Task: estimate the r2SCAN result for S substituting for O (S_O) (site 1 of 4) in Ba2MgO3 (C2/c) (1 in 12).
Answer: cell parameter a 6.238 Å, lattice constant b 11.35 Å, c 12.80 Å, mean distance between the dopant and its 2 nearest neighbours 2.361 Å and ΔV_atom/V_atom 6.591 %

Q: What does r2SCAN give for LiBrF4 (I-4)?
A: The cell parameter a is 6.428 Å and the c is 4.381 Å.